MgMnP$_2$O$_7$ (space group C2)
functional: r2SCAN+U
constant-volume specific heat (Cv, 298 K): 0.706 J/g·K

Mn$_2$VSbO$_6$ (space group P2$_1$/c)
functional: r2SCAN+U
constant-volume specific heat (Cv, 298 K): 0.510 J/g·K

BaMgAsF (space group P4/nmm)
functional: DFT (r2SCAN)
constant-volume specific heat (Cv, 298 K): 0.364 J/g·K

KLiPO$_3$F·H$_2$O (space group P2$_1$/c)
functional: DFT (r2SCAN)
constant-volume specific heat (Cv, 298 K): 0.958 J/g·K